First-principles data

| Crystal | Theory | Remark | Result |
|---|---|---|---|
| a-(Ta2O5)0.6(BaO)0.208(GeO2)0.192 | r2SCAN+rVV10 | a learned potential made the glass | harmonic heat capacity (500 K) 0.359 J/(g K); harmonic heat capacity (600 K) 0.372 J/(g K) |
| Fe58Co18B24 amorphous alloy (at.%) | r2SCAN | a learned potential made the glass | harmonic heat capacity (100 K) 0.224 J/(g K); harmonic heat capacity (150 K) 0.328 J/(g K); harmonic heat capacity (200 K) 0.393 J/(g K); harmonic heat capacity (250 K) 0.434 J/(g K); harmonic heat capacity (300 K) 0.462 J/(g K); harmonic heat capacity (400 K) 0.495 J/(g K) |
| a-Ge8Si36Se56 (at.%) | r2SCAN+rVV10 | a learned potential made the glass | harmonic heat capacity (500 K) 0.396 J/(g K); harmonic heat capacity (600 K) 0.402 J/(g K) |
| a-(SiO2)0.698(B2O3)0.183(TiO2)0.118 | r2SCAN+rVV10 | a learned potential made the glass; the cells have voids | harmonic heat capacity (100 K) 0.286 J/(g K); harmonic heat capacity (150 K) 0.432 J/(g K); harmonic heat capacity (200 K) 0.557 J/(g K); harmonic heat capacity (250 K) 0.664 J/(g K); harmonic heat capacity (300 K) 0.756 J/(g K); harmonic heat capacity (400 K) 0.900 J/(g K) |
| a-In2O3–Ga2O3–ZnO (51.8 mol% In2O3, 30 mol% Ga2O3, 18.2 mol% ZnO) | r2SCAN+rVV10 | a learned potential made the glass | harmonic heat capacity (100 K) 0.181 J/(g K); harmonic heat capacity (150 K) 0.262 J/(g K); harmonic heat capacity (200 K) 0.324 J/(g K); harmonic heat capacity (250 K) 0.370 J/(g K); harmonic heat capacity (300 K) 0.403 J/(g K); harmonic heat capacity (400 K) 0.444 J/(g K) |
| a-Ge35Te34S31 (at.%) | r2SCAN+rVV10 | a learned potential made the glass | harmonic heat capacity (100 K) 0.207 J/(g K); harmonic heat capacity (150 K) 0.250 J/(g K); harmonic heat capacity (200 K) 0.273 J/(g K); harmonic heat capacity (250 K) 0.287 J/(g K); harmonic heat capacity (300 K) 0.295 J/(g K); harmonic heat capacity (400 K) 0.304 J/(g K) |
| a-(Al2O3)0.613(ZrO2)0.387 | r2SCAN+rVV10 | a learned potential made the glass | harmonic heat capacity (500 K) 0.812 J/(g K); harmonic heat capacity (600 K) 0.851 J/(g K) |
| amorphous Sn64Ga27Zn9 oxide | r2SCAN+rVV10 | a learned potential made the glass | harmonic heat capacity (500 K) 0.478 J/(g K); harmonic heat capacity (600 K) 0.494 J/(g K) |
| amorphous Fe72Si14P7Ta7 | r2SCAN | a learned potential made the glass; some cells are partly ordered | harmonic heat capacity (500 K) 0.407 J/(g K); harmonic heat capacity (600 K) 0.412 J/(g K) |
| W58Co5B37 amorphous alloy (at.%) | r2SCAN | a learned potential made the glass | harmonic heat capacity (100 K) 0.100 J/(g K); harmonic heat capacity (150 K) 0.131 J/(g K); harmonic heat capacity (200 K) 0.152 J/(g K); harmonic heat capacity (250 K) 0.168 J/(g K); harmonic heat capacity (300 K) 0.179 J/(g K); harmonic heat capacity (400 K) 0.193 J/(g K) |
| W51Ti49 amorphous alloy (at.%) | r2SCAN | a learned potential made the glass; some cells are partly ordered | harmonic heat capacity (100 K) 0.136 J/(g K); harmonic heat capacity (150 K) 0.170 J/(g K); harmonic heat capacity (200 K) 0.187 J/(g K); harmonic heat capacity (250 K) 0.195 J/(g K); harmonic heat capacity (300 K) 0.200 J/(g K); harmonic heat capacity (400 K) 0.206 J/(g K) |
| a-(TiO2)0.613(SiO2)0.312(Ta2O5)0.075 | r2SCAN+rVV10 | a learned potential made the glass | harmonic heat capacity (100 K) 0.212 J/(g K); harmonic heat capacity (150 K) 0.330 J/(g K); harmonic heat capacity (200 K) 0.425 J/(g K); harmonic heat capacity (250 K) 0.500 J/(g K); harmonic heat capacity (300 K) 0.558 J/(g K); harmonic heat capacity (400 K) 0.639 J/(g K) |
| a-(HfO2)0.78(BaO)0.22 | r2SCAN+rVV10 | a learned potential made the glass | harmonic heat capacity (100 K) 0.129 J/(g K); harmonic heat capacity (150 K) 0.182 J/(g K); harmonic heat capacity (200 K) 0.223 J/(g K); harmonic heat capacity (250 K) 0.252 J/(g K); harmonic heat capacity (300 K) 0.274 J/(g K); harmonic heat capacity (400 K) 0.302 J/(g K) |
| a-(MgO)0.45(Al2O3)0.183(SiO2)0.367 | r2SCAN+rVV10 | a learned potential made the glass | harmonic heat capacity (500 K) 1.02 J/(g K); harmonic heat capacity (600 K) 1.08 J/(g K) |
| a-Al0.8Si0.12B0.08O1.003N0.371 | r2SCAN+rVV10 | a learned potential made the glass | harmonic heat capacity (100 K) 0.213 J/(g K); harmonic heat capacity (150 K) 0.383 J/(g K); harmonic heat capacity (200 K) 0.538 J/(g K); harmonic heat capacity (250 K) 0.669 J/(g K); harmonic heat capacity (300 K) 0.774 J/(g K); harmonic heat capacity (400 K) 0.925 J/(g K) |
| a-(La2O3)0.362(HfO2)0.462(Al2O3)0.177 | r2SCAN+rVV10 | a learned potential made the glass | harmonic heat capacity (500 K) 0.393 J/(g K); harmonic heat capacity (600 K) 0.405 J/(g K) |
| a-(Y2O3)0.312(Ta2O5)0.288(TiO2)0.4 | r2SCAN+rVV10 | a learned potential made the glass | harmonic heat capacity (500 K) 0.461 J/(g K); harmonic heat capacity (600 K) 0.477 J/(g K) |
| a-Ga16Ge50S34 (at.%) | r2SCAN+rVV10 | a learned potential made the glass | harmonic heat capacity (500 K) 0.414 J/(g K); harmonic heat capacity (600 K) 0.418 J/(g K) |
| a-(Al2O3)0.835(SiO2)0.165 | r2SCAN+rVV10 | a learned potential made the glass | harmonic heat capacity (100 K) 0.218 J/(g K); harmonic heat capacity (150 K) 0.391 J/(g K); harmonic heat capacity (200 K) 0.546 J/(g K); harmonic heat capacity (250 K) 0.675 J/(g K); harmonic heat capacity (300 K) 0.778 J/(g K); harmonic heat capacity (400 K) 0.922 J/(g K) |
| Fe77B23 amorphous alloy (at.%) | r2SCAN | a learned potential made the glass | harmonic heat capacity (500 K) 0.512 J/(g K); harmonic heat capacity (600 K) 0.522 J/(g K) |
| a-In10Ge38Se52 (at.%) | r2SCAN+rVV10 | a learned potential made the glass | harmonic heat capacity (500 K) 0.306 J/(g K); harmonic heat capacity (600 K) 0.308 J/(g K) |
| a-Si12As17Sb27Se44 (at.%) | r2SCAN+rVV10 | a learned potential made the glass | harmonic heat capacity (500 K) 0.291 J/(g K); harmonic heat capacity (600 K) 0.293 J/(g K) |
| a-As22Te78 (at.%) | r2SCAN+rVV10 | a learned potential made the glass | harmonic heat capacity (100 K) 0.177 J/(g K); harmonic heat capacity (150 K) 0.196 J/(g K); harmonic heat capacity (200 K) 0.203 J/(g K); harmonic heat capacity (250 K) 0.207 J/(g K); harmonic heat capacity (300 K) 0.210 J/(g K); harmonic heat capacity (400 K) 0.212 J/(g K) |
| a-(La2O3)0.408(SiO2)0.462(Ta2O5)0.131 | r2SCAN+rVV10 | a learned potential made the glass | harmonic heat capacity (500 K) 0.435 J/(g K); harmonic heat capacity (600 K) 0.451 J/(g K) |